Simulation summary

clean amorphous InGaZnO4 surface, etch step *GaF2 + HF(g) → *GaF2-F + H (on 1 O) (HF splitting its H-F bond; once the site has reacted with 2 HF), 1.16 nm² supercell by ωB97M-V//r2SCAN+rVV10 (remark: not checked against measurements; a surface atom is also pulled from its site; one patch of a glass that a learned potential made; other bonds change too; the product isn't quite the equation's) => reaction energy from the separated reactants to the product -0.50 eV
polar orthorhombic (Pca21) Hf0.5Zr0.5O2 with La on 6.25% of the cation sites and compensating vacancies on 1.56% of the O sites, clamped to the polar phase's (111) plane at -2% biaxial strain, in its own lowest orientation, one quasi-random Hf15Zr15La2O63 cell by PBEsol (remark: not checked against measurements) => energy relative to the polar o-phase (Pca2_1) film 0.0 meV per formula unit
amorphous Si3N4 with 4.3 NH2 and 4.3 NH per 100 Å² of surface, reaction N-H* + MoCp2H2 → N-MoH2(C5H5)* + CpH (MoCp2H2 = bis(cyclopentadienyl)dihydridomolybdenum) at a full inhibitor layer of acetylacetone (enol) (bound by Hacac + NH2* → C5H7O2* + NH3; 3.4 per nm²), surface cell area 1.16 nm², p = 10 Pa by transition-state theory on rev-vdW-DF2//r2SCAN+rVV10 (remark: not checked against measurements; a structure isn't fully relaxed; from a constrained structure, not a true saddle; its edge-sharing tetrahedra may be unusually reactive; one patch of a glass that a learned potential made; the final products' energy is unknown; the slab has a lower form; with estimated vibrations) => log10 of the net rate per site in s⁻¹ at 150 °C, ignoring competing reactions -87.1, log10 of the net rate per site in s⁻¹ at 250 °C, ignoring competing reactions -70.7, log10 of the net rate per site in s⁻¹ at 350 °C, ignoring competing reactions -59.6
Σ55 (756)[11-2] symmetric tilt grain boundary in bcc Mo by r2SCAN + Landauer transport (remark: this method missed its lab check; may not be converged) => areal resistance 0.787 fΩ m², mean probability of electron backscattering at the interface 48.7 %, G/A (Landauer) 0.6190 ×10¹⁵ S/m²
the reaction 3/2 Zn(C2H5)2(g) + RuOF4(g) → Ru(s) + 3/2 ZnF2(g) + 1/2 CF2O(g) + 5/2 C2H6(g) + 1/2 CO(g) by r2SCAN+rVV10//rev-vdW-DF2 (remark: this method missed its lab check, putting depositions too far uphill) => reaction energy (electronic) -5.29 eV, ΔG_rxn (200 °C, each gas at 1 bar) -6.79 eV, ΔG_rxn (300 °C, each gas at 1 bar) -7.09 eV, ΔG_rxn (400 °C, each gas at 1 bar) -7.39 eV
hexagonal Zr (space group P6_3/mmc), substitutional La solute on the Zr site at the (0001) deformation fault (I2) by RPBE on r2SCAN geometries (remark: not checked against measurements) => segregation energy at the site closest to the fault plane (negative = bound) -0.205 eV
Pca21-phase Hf0.5Zr0.5O2 with Mo on 12.5% and vacancies on 6.25% of the cation sites, the vacancies compensating the dopant charge, zero stress, one Zr14Hf12Mo4O64 special quasirandom structure (SQS) by r2SCAN (remark: not checked against measurements; the polar phase is strongly distorted) => mean electronic dielectric constant 5.01
gas-phase reaction SiBr2 → SiBr + Br by a collision-limit estimate on r2SCAN-D4//PBE0-D3(BJ) (remark: not checked against measurements) => log10 of an upper bound on the high-pressure rate constant in s⁻¹ at 200 °C -24.0, log10 of an upper bound on the high-pressure rate constant in s⁻¹ at 300 °C -17.0, log10 of an upper bound on the high-pressure rate constant in s⁻¹ at 400 °C -12.1
the gas-phase protolysis SiH(CH3)3 + HCl → SiHCl(CH3)2 + CH4 by PW6B95-D3(BJ)//ωB97X-D3(BJ) (remark: the same calculation in ωB97M-V missed its lab check on activation energies) => Δ‡H at 298 K (singlet PES, referenced to separated reactants) 140.9 kJ mol⁻¹
nitrogen substituting for oxygen in amorphous indium gallium zinc oxide (In:Ga:Zn = 3:1:1), for E_F at the conduction band minimum and ½N2 and ½O2 reservoirs, at the oxygen site formerly bound to indium at 2.03, 2.06 and 2.09 Å by HISS (remark: a learned potential made the glass; not checked against measurements, and a related check on crystals missed; one site in one model) => ΔE_f (charge +1) 5.50 eV, ΔE_f (charge -1) 4.30 eV
bare Cu(111), reaction C2H5* + H2 → C2H6 + H* at a full inhibitor layer of iodoethane (bound by EtI → C2H5* + I*; 2.7 per nm²), 1.48 nm² cell by optB88-vdW//r2SCAN+rVV10 (remark: r2SCAN+rVV10 missed its lab check on layers' densities and losses) => surface reaction barrier starting from the adsorbed state 0.85 eV, E_TS − E(separated reactants) 0.78 eV, largest barrier from any local minimum along the path 0.61 eV, E(adsorbed products) − E(separated reactants) -1.32 eV, net reaction energy with reactants and products at infinite separation -0.91 eV, byproduct desorption energy, E_des 0.40 eV
OsO2F2⁺ + O + 2e⁻ channel in electron ionization of gaseous OsO3F2 by B2GP-PLYP-D3(BJ)//ωB97X-D3(BJ) (remark: not checked against measurements) => thermochemical threshold at 0 K 14.27 eV
non-crystalline In–Ga–Zn oxide with [In]:[Ga]:[Zn] = 2:2:1, O atom (bonded to 1 In and 2 Ga at 1.83 to 2.26 Å), defect-free quenched configuration #2 by r2SCAN with semicore states (remark: such values missed their lab check; a learned potential made the glass) => oxygen-17 quadrupolar coupling C_Q 5.89 MHz
free pair of neutral arsenic and barium atoms, lowest-lying state found, measured from the free-atom dissociation limit by scalar-relativistic ωB97M-V (remark: not checked against measurements) => interaction potential at an internuclear distance of 0.7 Å 887.7 eV, interaction potential at an internuclear distance of 0.8 Å 537.6 eV, interaction potential at an internuclear distance of 0.9 Å 336.0 eV, interaction potential at an internuclear distance of 1 Å 219.4 eV, interaction potential at an internuclear distance of 1.1 Å 147.9 eV, interaction potential at an internuclear distance of 1.2 Å 101.0 eV
amorphous gallium zinc oxide with an atomic Ga:Zn ratio of 1:5, Ga atom (neighbours O at 1.82, 1.82 and 1.83 Å; nearest metal Ga at 2.90 Å; 1.79 Å from the defect) at an O vacancy (charge +1; the missing O was bonded to 2 Ga and 1 Zn; nearest metals Ga at 1.8 Å, Ga at 2.0 Å, Zn at 2.6 Å, Zn at 3.0 Å and Zn at 3.4 Å) by HSE06 on r2SCAN geometries (remark: not checked against measurements; a learned potential made the glass; this method's Ga and In couplings were 30 to 70% too small in two measured radicals; the isotropic part lacks core polarization; this form is never the stable one in HSE06) => ⁶⁹Ga isotropic hyperfine coupling constant 561 MHz, smallest-magnitude principal value of the ⁶⁹Ga hyperfine tensor 512 MHz, principal ⁶⁹Ga HFCC (middle in magnitude) 515 MHz, ⁶⁹Ga hyperfine tensor eigenvalue of greatest magnitude 656 MHz
amorphous In-Ga oxide (In:Ga = 1:5), O atom (neighbours In at 2.06 Å (which has 6 O), In at 2.08 Å (5 O), In at 2.09 Å (5 O); 2.51 Å from the defect) at interstitial H (charge 0; as H on metal; nearest metals Ga at 2.2 Å, Ga at 2.9 Å, In at 3.1 Å, Ga at 3.3 Å and Ga at 3.3 Å) by HSE06 on r2SCAN geometries (remark: a learned potential made the glass; the structure isn't a minimum in HSE06; this form is never the stable one in HSE06) => s contribution to the local spin moment in the PAW sphere 0.002 electrons, p component of the local spin magnetization in the PAW sphere 0.021 electrons